monoclinic BaSrTiTe2Se2 (No. 4) by TASK → calculated E_gap 2.22 eV
triclinic ordered CdS0.2Te0.4Se0.4 (No. 1) by HISS → CBM effective mass 0.13 mₑ
hexagonal ScHf3Zr2 (No. 189) by MACE-MPA-0 (machine-learned potential) → B0 99 GPa
orthorhombic Cu2SiS3 (No. 44), -2.25% (010) biaxial strain by MACE-MPA-0 (machine-learned potential) → E(ε) − E(0) 7.926 meV per atom, mean in-plane normal stress in the tension-positive convention -3.228 GPa